We ran PW91 on Pb2Zn2STe3 (Pm) (remark: doubtful: it includes the strain energy of another functional's geometry) and found that its formation enthalpy is -0.39 eV atom⁻¹.

When Ru2NbZrSi2 (Pm) (at 2 GPa) is calculated with DFT (r2SCAN), the distance from Nb to its farthest first-shell neighbor is 3.401 Å and the volume strain ε_V is -0.881 %.

We ran TASK on TiGeO4 (Cmmm) (on the lattice of SnGeO4) and found that its calculated band gap is 1.82 eV.

We ran GFN1-xTB (tight binding) on ordered Si0.5Ge0.5 (C2/m) (+1.5% biaxial strain in the (100) plane, other dimensions held) (remark: doubtful) and found that its effective mass of electrons is 0.32 m₀.